DFT results

gamma-InSe, B interstitial
functional: r2SCAN+rVV10
remark: this charge state isn't settled
distance from the B atom to its nearest neighbour, Se (charge +3): 1.99 Å
distance from the B atom to its nearest neighbour, Se (charge +1): 1.96 Å
distance from the B atom to its nearest neighbour, Se (charge 0): 1.84 Å
distance from the B atom to its nearest neighbour, Se (charge -1): 1.88 Å

GeAsSe (Pnna), B on Se's site
functional: hybrid DFT (HSE06)
distance from the B atom to its nearest neighbour, Se (charge -3): 2.11 Å
displacement of the B atom from the lattice site (charge -3): 0.80 Å